DFT results

crystal  space group  system  theory  remark  result
trigonal KBa₄C₁₂H₈  P3m1  -  r2SCAN+rVV10  -  shear modulus 49 GPa; Young's modulus 121 GPa
orthorhombic ZnCdSeS  Pna2₁  -  r2SCAN+rVV10  -  density 5.09 g/cm³; energy above competing phases 31 meV/atom; cohesive energy 3.02 eV/atom
monoclinic V₃S₄(001)  C2/m  -  the study of adsorption in HSE06 (starting from r2SCAN's structures)  -  adsorption energy of N by HSE06 -0.74 eV
Ba2CdN2  I4/mmm  -  r2SCAN meta-GGA  -  formation energy -0.43 eV per atom
rhombohedral Sn₃Zn₄Ag₄O₁₂  R3m  pair: Sn Zn  a learned potential  -  cost of the cheapest exchange of two atoms by a learned potential, in cells that it relaxed and DFT didn't 1.90 eV; height of the lowest other order in the smallest cells, or in any if it lies clearly below the crystal, by a learned potential, in cells that it relaxed and DFT didn't 131 meV per atom
tetragonal Al₄NiFe₃  P4/mmm  -  r2SCAN meta-GGA  -  magnetic moment 0.29 μB per atom
RbZr2SeS3  Cmcm  -  r2SCAN+rVV10  -  magnetic moment 0.07 μB per atom
monoclinic TaNdO₄  P2₁/c  V_O center  r2SCAN, against HSE06's band edges  4f levels left out  O vacancy's donor level below the conduction-band bottom 0.89 eV; defect's deepest level, from the nearer band edge 1.28 eV